First-principles data

[HSE06 (relaxed in HSE06) + transition-state theory with r²SCAN prefactors] substitutional fluorine impurity (F_O) in low-density (5.24 g cm⁻³) amorphous InGaZnO4, site-averaged (remark: a learned potential made the glass; not checked against measurements; a lower hop is often missed; one hop doesn't show how mobile it is): lg of the lowest-barrier F migration-hop rate in s⁻¹, charge +1, at 100 °C = -4.0, lg of the lowest-barrier F migration-hop rate in s⁻¹, charge +1, at 250 °C = 1.0, lg of the lowest-barrier F migration-hop rate in s⁻¹, charge +1, at 400 °C = 3.7